Calculated properties

At the r2SCAN+U level, 8H hexagonal perovskite TaCrBa2O6 (remark: without scattering by spins) shows a κ_L along a at 300 K (BTE, r2SCAN+U) of 5.94 W m-1 K-1, a b-axis κ_L at 300 K from the phonon BTE with r2SCAN+U of 5.94 W m-1 K-1, a c-axis lattice thermal conductivity at 300 K from the Boltzmann transport equation with r2SCAN+U of 5.49 W m-1 K-1, a maximum directional κ_L at 300 K from the r2SCAN+U phonon Boltzmann transport equation of 5.94 W m-1 K-1 and a r2SCAN+U BTE mean phonon thermal conductivity at 300 K neglecting phonon-isotope scattering of 5.86 W m-1 K-1.
At the r2SCAN+U level, Ni3O4 in Cmmm (remark: without scattering by spins) shows a κ_L along a at 300 K (BTE, r2SCAN+U) of 17.40 W m-1 K-1, a b-axis κ_L at 300 K from the phonon BTE with r2SCAN+U of 18.24 W m-1 K-1, a c-axis lattice thermal conductivity at 300 K from the Boltzmann transport equation with r2SCAN+U of 35.57 W m-1 K-1, a maximum directional κ_L at 300 K from the r2SCAN+U phonon Boltzmann transport equation of 35.57 W m-1 K-1 and a r2SCAN+U BTE mean phonon thermal conductivity at 300 K neglecting phonon-isotope scattering of 24.69 W m-1 K-1.
According to r2SCAN+U, ordered inverse spinel manganese orthotitanate (remark: without scattering by spins) has a κ_L along a at 300 K (BTE, r2SCAN+U) of 6.91 W m-1 K-1, a b-axis κ_L at 300 K from the phonon BTE with r2SCAN+U of 6.91 W m-1 K-1, a c-axis lattice thermal conductivity at 300 K from the Boltzmann transport equation with r2SCAN+U of 7.29 W m-1 K-1, a maximum directional κ_L at 300 K from the r2SCAN+U phonon Boltzmann transport equation of 7.29 W m-1 K-1 and a r2SCAN+U BTE mean phonon thermal conductivity at 300 K neglecting phonon-isotope scattering of 7.04 W m-1 K-1.
According to r2SCAN+U, Fe2P2O7 in P21/c (remark: without scattering by spins) has a κ_L along a at 300 K (BTE, r2SCAN+U) of 3.30 W m-1 K-1, a b-axis κ_L at 300 K from the phonon BTE with r2SCAN+U of 2.62 W m-1 K-1, a c-axis lattice thermal conductivity at 300 K from the Boltzmann transport equation with r2SCAN+U of 3.22 W m-1 K-1, a maximum directional κ_L at 300 K from the r2SCAN+U phonon Boltzmann transport equation of 3.49 W m-1 K-1 and a r2SCAN+U BTE mean phonon thermal conductivity at 300 K neglecting phonon-isotope scattering of 2.95 W m-1 K-1.
At the r2SCAN+U+rVV10 level, MgHfCl6 in P-31c shows a κ_L along a at 300 K (BTE, r2SCAN+U) of 2.45 W m-1 K-1, a b-axis κ_L at 300 K from the phonon BTE with r2SCAN+U of 2.45 W m-1 K-1, a c-axis lattice thermal conductivity at 300 K from the Boltzmann transport equation with r2SCAN+U of 0.69 W m-1 K-1, a Γ_4ph/Γ_total of heat-carrying phonons at 300 K (r2SCAN+U, BTE) of 13.8 %, a mean free path at which the normalized cumulative κ_ph reaches 0.5 at 300 K in r²SCAN+U BTE calculations of 21.4 nm and a r2SCAN+U BTE mean phonon thermal conductivity at 300 K neglecting phonon-isotope scattering of 1.88 W m-1 K-1.
At the r2SCAN+U level, double perovskite strontium copper tellurate (remark: without scattering by spins) shows a κ_L along a at 300 K (BTE, r2SCAN+U) of 3.08 W m-1 K-1, a b-axis κ_L at 300 K from the phonon BTE with r2SCAN+U of 3.08 W m-1 K-1, a c-axis lattice thermal conductivity at 300 K from the Boltzmann transport equation with r2SCAN+U of 2.40 W m-1 K-1, a maximum directional κ_L at 300 K from the r2SCAN+U phonon Boltzmann transport equation of 3.08 W m-1 K-1 and a r2SCAN+U BTE mean phonon thermal conductivity at 300 K neglecting phonon-isotope scattering of 2.86 W m-1 K-1.
According to r2SCAN+U, CrPtSbO6 in P42nm (remark: without scattering by spins) has a κ_L along a at 300 K (BTE, r2SCAN+U) of 30.52 W m-1 K-1, a b-axis κ_L at 300 K from the phonon BTE with r2SCAN+U of 30.52 W m-1 K-1, a c-axis lattice thermal conductivity at 300 K from the Boltzmann transport equation with r2SCAN+U of 42.93 W m-1 K-1, a maximum directional κ_L at 300 K from the r2SCAN+U phonon Boltzmann transport equation of 42.93 W m-1 K-1 and a r2SCAN+U BTE mean phonon thermal conductivity at 300 K neglecting phonon-isotope scattering of 35.08 W m-1 K-1.
At the r2SCAN+U level, mercury ferrite (HgFe2O4) in Fd-3m (remark: without scattering by spins) shows a κ_L along a at 300 K (BTE, r2SCAN+U) of 3.87 W m-1 K-1, a b-axis κ_L at 300 K from the phonon BTE with r2SCAN+U of 3.87 W m-1 K-1, a c-axis lattice thermal conductivity at 300 K from the Boltzmann transport equation with r2SCAN+U of 3.87 W m-1 K-1, a maximum directional κ_L at 300 K from the r2SCAN+U phonon Boltzmann transport equation of 3.87 W m-1 K-1 and a r2SCAN+U BTE mean phonon thermal conductivity at 300 K neglecting phonon-isotope scattering of 3.88 W m-1 K-1.